Task: estimate the r2SCAN with spin-orbit coupling result for MgCu2-type Mo2Hf.
Answer: r2SCAN+SOC band gap 0.00 eV

Q: What does HSE06 give for anti-Ruddlesden-Popper Sr4P2O?
A: The calculated bandgap energy is 1.92 eV.

Task: estimate the r2SCAN result for the (111) surface of Hf2Pt3Zn in P4mm.
Answer: surface energy σ 1.71 J/m2

Task: estimate the PBEsol result for Ni4YP2 in P4_2/mnm.
Answer: shear modulus G 91 GPa and elastic modulus (E) 235 GPa

Task: estimate the r2SCAN, from the optical spectrum result for Sn3In3La2 in Pmmm.
Answer: plasma frequency of the conduction electrons 5.91 eV

Q: What does Eliashberg theory (on r2SCAN's linear response, with PBEsol's spin-orbit correction) give for Nb2Ta2C3 in C2/m?
A: The γ (r2SCAN, with SOC correction if any) is 8.37 mJ/(mol K²), the Tc (anisotropic Eliashberg, r2SCAN, any SOC correction included) is 0.9 K, the electron-phonon coupling constant λ is 0.43, the superconducting transition temperature from isotropic Eliashberg theory is 0.8 K, the r2SCAN London penetration depth λL in the clean limit, including any SOC correction is 56 nm and the r2SCAN superconducting coherence length in the clean limit, including any spin-orbit correction is 626 nm.

Q: What does the Bethe-Salpeter equation (on r2SCAN's bands) give for SrUO8Se2 in P-1?
A: The Bethe-Salpeter binding energy Eb of the first singlet exciton is 1.675 eV, the ΔEST is 928.8 meV and the energy spacing from the lowest singlet exciton (S1) to the first nondark one is 603 meV.

Q: What does BSE on r2SCAN give for BiLi5S4 in P2/m?
A: The linear dichroism in S K-edge XAS is 0.32 Mb and the Bethe-Salpeter exciton binding energy Eb of the first S 1s absorption peak is 0.6 eV.

Q: What does HSE06 give for langasite-type TaGa3Ba3Si2O14 (carriers: holes)?
A: The minimum effective mass of holes over all directions at the HSE06 level is 2.02 mₑ, the maximum effective mass of holes over all directions with the HSE06 hybrid functional is 15.41 mₑ, the assured valence-band density of states effective mass at the HSE06 level is 5.60 mₑ, the p-type Fermi surface complexity factor calculated with the HSE06 hybrid functional is 1.9, the assured hole Fermi surface complexity factor (HSE06) is 1.9 and the HSE06 minimum direct VB1–VB2 splitting near the VBM is 0.03 eV.

Q: What does r2SCAN give for a (101)-oriented CuRh2Pr2 surface in C2/c?
A: The surface energy σ is 1.13 J/m2.

Task: estimate the r2SCAN+U result for Fe2O5P in Pnma.
Answer: net magnetic moment μ 0.00 μB per atom

Q: What does r2SCAN give for CdCu2Zr in Fm-3m?
A: The volume is 16.0 Å³ per atom.